First-principles data

Within ωB97M-V//ωB97X-D3(BJ), gaseous BMe2(acac) (name: (acetylacetonato)dimethylborane) is found to have a ΔE_relax (cation, neutral geometry → cation geometry) of -0.62 eV and an energy change of the anion on relaxation from the neutral geometry of -0.27 eV. Within RPBE//rev-vdW-DF2, the reaction Rh(EtCp)(cod)* → Rh(cod)* + (EtCp)* on Rh(211) precovered with 7.9 O per nm² (1.78 nm² cell, cod: 1,5-cyclooctadiene) (remark: it binds differently on the clean surface) is found to have a ΔΔE_TS (covered − clean, each vs. gas phase) of 1.01 eV. Within r²SCAN, the Mo_Ru + O_i defect complex in ruthenium metal (P6_3/mmc) (96-site supercell, 3.12 Å apart, sharing 2 host neighbours, O beside 4 Ru) (remark: not checked against measurements) is found to have a binding energy of the complex (positive if association is favoured) of -0.040 eV. Within r²SCAN, oxygen interstitial at an a-type edge dislocation threading along [0001] in gallium(III) nitride (P6_3mc) (Burgers vector 1/3⟨11-20⟩, line along [0001], glide plane (1-100), core structure: 5/7 ring, one defect per 10.4 Å of line) (remark: not checked against measurements) is found to have a charge transition level ε(0/-1) at the dislocation core, relative to the bulk VBM of 1.95 eV, a bulk defect level (+2/+1) above Ev of 0.99 eV, a bulk defect level (+1/0) above Ev of 1.01 eV and a bulk defect level (0/-2) above Ev of 2.14 eV. polar orthorhombic Hf0.5Zr0.5O2 (space group Pca2₁) ((011) film at +2% biaxial strain, one quasi-random Hf16Zr16O64 cell, uniform polarization reversal through the tetragonal structure) was studied in GGA-PBEsol (remark: not checked against measurements; the tetragonal structure is distorted), where its spontaneous polarization Ps (half the switched charge along c) equals 48.9 μC cm⁻². A substitutional Sr impurity at the Ca site in α-calcium fluoride (with the pure elements as reservoirs) was studied in HSE (remark: not checked against measurements), where its midgap formation energy equals 0.23 eV, its energetically most favorable charge state, Fermi level halfway between VBM and CBM equals 0.00 e and its defect formation energy of the 0 charge state for EF at the valence band edge equals 0.23 eV. the third transition state in the aqueous cleavage of the Si-O bond of SiF3-OSn(OH)3 (a cluster model of a silicate of Sn) by HF with H3O⁺ (3 further explicit waters, etchant at 1 mol/L, its parts already together, associative path; at this point: Si-O forms) was studied in B3LYP-D4/C-PCM, where its distance between the central Si and the leaving O equals 1.732 Å, its magnitude of the imaginary frequency ν‡ equals 63 cm⁻¹, its interatomic distance r(Si-O) for the developing bond equals 3.172 Å and its ∠(incoming group···central atom–leaving group) equals 69 degrees. An O atom (bonded to 2 In and 2 Zn; 3.19 Å from the defect) at an O vacancy (charge +2; the missing O was bonded to 4 Zn; nearest metals Zn at 1.8 Å, Zn at 1.9 Å, Zn at 2.0 Å, Zn at 2.1 Å and Zn at 3.0 Å) in amorphous In-Zn oxide (In:Zn = 1:3) was studied in r²SCAN (remark: such values missed their lab check; a learned potential made the glass), where its ¹⁷O QCC (C_Q) equals 2.05 MHz and its η (EFG) equals 0.57. Within LAK on r2SCAN geometries, an O atom (bonded to 3 In and 1 Zn; 3.91 Å from the defect) at an O vacancy (charge +2; the missing O was bonded to 2 In and 1 Zn; nearest metals In at 2.1 Å, Zn at 2.4 Å, In at 3.0 Å, Zn at 3.0 Å and In at 3.2 Å) in amorphous oxide of In and Zn in the atomic ratio 2:1 (remark: such values missed their lab check; a learned potential made the glass; includes a lasting rearrangement of the glass) is found to have a ¹⁷O QCC (C_Q) of 1.81 MHz. adsorbed Mo(PF3) on the Mo–Si-terminated t-MoSi2(110) surface (t = tetragonal) was studied in rev-vdW-DF2 (remark: a ligand is bound by another atom than usual), where its adsorbate net charge from Bader charge analysis equals -0.29 e, its Δφ on adsorption at 1.25 nm² per adsorbate equals 0.01 eV and its maximum harmonic vibrational wavenumber of the adsorbate equals 785 cm⁻¹. Pt_4/β-Si3N4(10-10) with surface NH2 and NH densities of 4.5 and 4.5 nm⁻², respectively (unreacted with the surface) was studied in HSE06+D3(BJ)//r2SCAN+rVV10 (remark: the same calculation in r2SCAN+rVV10 missed its lab check; rests on an intact structure that is metastable against reacting with the surface; the flat form isn't level), where its energy of the heaped or upright form relative to the flat-lying form equals 0.15 eV. An O atom (bonded to 4 Zn at 1.93 to 1.98 Å) in amorphous In-Zn oxide (In:Zn = 1:2) (defect-free, quenched sample 3) was studied in r2SCAN with semicore states (remark: such values missed their lab check; a learned potential made the glass), where its ¹⁷O QCC (C_Q) equals -2.42 MHz. the gas-phase formation of InClF2 and SnCl3F from InF3 and SnCl4 via ligand exchange was studied in PBE0-D3(BJ)//ωB97X-D3(BJ) (remark: not checked against measurements), where its ΔH_rxn at 298 K equals -28.9 kJ/mol. the CHC(O)CHC(O)O* + O* → CC(O)CHC(O)O* + OH* step on the (111) surface of Pt was studied in r2SCAN+rVV10//rev-vdW-DF2 (remark: the same calculation in rev-vdW-DF2 missed its lab check), where its activation energy relative to the separately adsorbed reactants equals 1.61 eV. Within ωB97X-D3(BJ), the transition state of the gas-phase reaction Hf(CH3)2Cp2 + Si(OH)3(Si(OH)3) → Hf(Si(OH)3)(CH3)2Cp + Si(OH)3(cyclo[CHCHCHCHCH]) (singlet path; second reactant: a molecular model of an oxygen vacancy, which is an Si-Si bond; surface modeled: silica) (remark: another of the model's groups binds in the highest saddle, which may lie too low) is found to have a Mayer bond order of the extra carbon–hydrogen bond connecting the two reactant fragments of 0.13 and a sum of Hirshfeld charges on the atoms of the first reactant of 0.02 e. The reaction S-H* + Ti(NMe2)4 → S-Ti(NMe2)3* + HNMe2 (first ligand exchange) on Ge(100)-2×1 covered by SH and H (one each per dimer), same-side SH arrangement along the dimer row (1.28 nm² cell) was studied in RPBE//r2SCAN+rVV10 (remark: not checked against measurements), where its adsorption energy before reaction (negative if bound) equals 0.68 eV, its energy change on going from the separated reactants to the separated products equals 0.09 eV, its overall reaction energy at the best site found, separated reactants to separated products equals -0.31 eV, its reaction energy to the adsorbed product state, referenced to the separated reactants, before desorption equals 0.41 eV and its E_des of the gaseous product equals -0.33 eV. the reaction of Al(N(CH3)2)2* with NiCl2* to form Al(N(CH3)2)2Cl* and NiCl* on Al-terminated Ni2Al3(10-11) was studied in rev-vdW-DF2 (remark: this method puts whole depositions too far uphill), where its reaction energy relative to isolated adsorbed species, without coadsorbate interactions equals -0.59 eV. Co at an interstitial site in Ta5N6 (P6_3/mcm) was studied in RPBE on r2SCAN geometries (remark: not checked against measurements), where its solution energy of Co relative to bulk Co equals 2.88 eV. Within r²SCAN, a missing O atom complexed with a missing O atom in monoclinic hafnia (P2_1/c) (on the O site with 4 Hf neighbours at a mean 2.20 Å and the O site with 3 Hf neighbours at a mean 2.08 Å, net spin 0 μB at charge +2 and 1 μB at charge +1, in a metastable form at charge +2) (remark: the pair isn't bound at some charges; such values missed their lab check) is found to have a Franck–Condon shift dFC in charge state +2, from the geometry of charge state +1 of 0.79 eV, a Huang–Rhys factor in charge state +2, starting from the geometry of charge state +1 of 26, a ħω_eff, charge state q = +2, along the +2/+1 configuration coordinate of 22 meV, a Franck–Condon shift dFC in charge state +1, from the geometry of charge state +2 of 0.78 eV, a Huang–Rhys factor in charge state +1, starting from the geometry of charge state +2 of 26 and a ħω_eff, charge state q = +1, along the +2/+1 configuration coordinate of 22 meV. Within HISS, an oxygen vacancy near the a-SiO2/β-Ga2O3(-201) interface (3.8 Å into the β-Ga2O3 from interface 2, at a site bonded to 3 Ga) (remark: one site in one model; the same calculation in HSE06 missed its lab check) is found to have a defect transition energy (+2/0) measured upward from the top of the β-Ga2O3 valence band of 3.39 eV. The mean spectrum of 8 random O atoms in Ga2O3 in the amorphous phase (defect-free, quenched sample 6, 1 eV broadening, energy scale calibrated to ZnO's measured peak) was studied in r2SCAN with a full core hole (remark: not checked against measurements; a learned potential made the glass), where its cross section at the 1st of 2 maxima in the O K-edge NEXAFS spectrum equals 1.09 Mb and its σ_abs at O K-edge peak 2 of 2 equals 0.91 Mb. V_O + N near the interface of a-Al2O3 on a-InGaZnO4 (6.6 Å into the amorphous InGaZnO4 from interface 2) was studied in r²SCAN (remark: one site in one model; a lower structure may be missing; includes a wider rearrangement of the stack; not checked against measurements), where its detachment energy of nitrogen as a free atom when the Fermi level lies at the conduction band edge of amorphous InGaZnO4 equals 4.18 eV. Within G0W0@ωB97X-D3(BJ)//ωB97X-D3(BJ), gaseous ZnCl(acac) (name: (acetylacetonato)chlorozinc) (remark: not checked against measurements) is found to have a BE of occupied level 20 (levels counted from the highest, degeneracies grouped) of 18.2 eV, a BE of occupied level 21 (levels counted from the highest, degeneracies grouped) of 18.8 eV, a BE of occupied level 22 (levels counted from the highest, degeneracies grouped) of 20.0 eV, a BE of occupied level 23 (levels counted from the highest, degeneracies grouped) of 23.1 eV, a BE of occupied level 24 (levels counted from the highest, degeneracies grouped) of 23.8 eV and a BE of occupied level 25 (levels counted from the highest, degeneracies grouped) of 24.5 eV. Within PBEsol + non-self-consistent spin-orbit coupling on rescaled r2SCAN geometries, a suspended (001)-oriented film, 1.29 nm in thickness, of diplatinum silicide (I4/mmm) (9 atomic layers, both faces Si-terminated, 300 K, current along [010]) (remark: not checked against measurements) is found to have a ballistic conductance per unit width of 6.62 G₀/nm, a ballistic Landauer conductance per cross-sectional area G/A of 0.399 ×10¹⁵ S/m², a ratio of ballistic conductance per cross-sectional area to that of the bulk of 0.830 and a fraction of bulk conductivity at the same constant scattering time of 0.486.